Simulation summary

When a rhodium-on-gallium substitution in alpha-gallium nitride (energetically preferred configuration in each charge state) is calculated with r2SCAN meta-GGA (remark: not checked against measurements), the V_rel (q = 0) is 4.3 Å3, the formation energy sensitivity to equibiaxial tensile strain in the (001) plane for the defect with charge 0, ∂E_form/∂ε is -150 meV/% and the formation energy change per unit tensile strain under [100] uniaxial stress, defect charge 0 is -51 meV/%.